Computed values

Ag2PdPtS4 (Pbam) was studied in DFT-HSE06, where its V/N equals 19.5 Å³/atom. almandine (Al2Fe3O12Si3) (element: Fe) was studied in harmonic phonons (r²SCAN+U, with PBEsol+U's Born charges), where its lowest optical phonon frequency at Γ from r2SCAN+U (negative if imaginary) equals 103 cm⁻¹, its r2SCAN+U maximum zone-center phonon frequency without the nonanalytic correction equals 1040 cm⁻¹, its min ωph(q) over cell-doubling q (r2SCAN+U, < 0 if imaginary) equals 96 cm⁻¹, its lowest phonon frequency ω_min in r2SCAN+U (negative if imaginary, otherwise set to 0) equals 0 cm⁻¹, its highest lattice vibrational frequency from r2SCAN with a Hubbard U correction equals 1040 cm⁻¹ and its mean phonon wavenumber at the r²SCAN+U level equals 465 cm⁻¹. O4VW (P-1) was studied in r²SCAN+U, where its ΔEf equals -2.30 eV/atom. Within DFT-HSE06, Ho6O12Po (R-3) (remark: 4f levels left out) is found to have a theoretical smallest direct gap of 2.91 eV. Within Boltzmann equation in r²SCAN+U, F4FeV (Cmmm) (temperature: 300) is found to have a mean phonon Γ/ω at 300 K (r2SCAN+U BTE) of 2.03 % and a coherence fraction κC/κL at 300 K (r2SCAN+U, BTE) of 2.70 %. Lu2PSe (P4/mmm) was studied in r²SCAN+rVV10, where its V/N equals 21.2 Å³/atom. Within r²SCAN+U, Cu2MoO6Pb (Pbca) is found to have a calculated density of 6.26 g/cc and an energy relative to the most stable decomposition products of 104 meV per atom. As3Ga2In (I-4m2) (temperature: 300) was studied in Boltzmann equation in r²SCAN+rVV10, where its average lattice thermal conductivity at 300 K (r2SCAN+rVV10) equals 20.0 W/(m K), its r2SCAN BTE phonon thermal conductivity κph in the direction of poorest heat conduction at 300 K equals 14.99 W/(m K), its max/min LTC anisotropy at 300 K (DFT-r2SCAN + BTE) equals 1.50, its r2SCAN BTE mode-averaged phonon linewidth normalized by frequency at 300 K equals 0.69 % and its off-diagonal share of the lattice thermal conductivity at 300 K from r2SCAN Boltzmann transport equals 0.42 %.